{"formula": "clean Al(111)", "case": "Ga atom (in C2H6Ga; bonded to 2 C, and to 3 Al of the surface) of the adsorbed product of the step GaMe3 → GaMe2* + Me*, coverage 0.91 per nm²", "xc": "RPBE ΔSCF on r²SCAN+rVV10 geometries", "remark": "its lab check passed, but had no case like this; its calibration, in a metal, may not carry over; the product may have lower forms", "E_B(Ga 2p3/2) (E_F = 0, calibrated to one experimental line) [eV]": 1116.25}
{"formula": "Rh(EtCp)(cod) adsorbed on Rh(111) precovered with 7.6 O per nm²", "case": "1.57 nm² cell, cod: 1,5-cyclooctadiene", "xc": "r²SCAN+rVV10//rev-vdW-DF2", "remark": "the same calculation in rev-vdW-DF2 missed its lab check on clean surfaces; includes a transfer of charge that depends on the cell, and is probably overstated; the layer has a lower arrangement that the search missed; the search may have missed a lower arrangement of the layer; the slab's lower magnetic state isn't used; it binds differently on the clean surface", "adsorption energy difference from the bare surface (positive if weaker) [eV]": 0.40}